Computed values

monoclinic Ca2MgTeO6 in C2/m by SevenNet-0+D3(BJ) (machine-learned potential) → VRH shear modulus G 62.66 GPa, VRH Young's modulus 162.0 GPa, highest zone-center phonon frequency of the computed cell 755.5 cm-1, Poisson's ratio (Voigt–Reuss–Hill average) 0.293, longitudinal wave velocity of the polycrystalline aggregate 6.814 km/s, transverse sound velocity v_t of the polycrystalline aggregate 3.688 km/s
tetragonal Y2ZrO3 in I4/mmm by PBEsol → VRH shear modulus G 61.12 GPa, VRH Young's modulus 163.4 GPa, c11 256.1 GPa, c12 202.0 GPa, c13 58.93 GPa, c33 352.9 GPa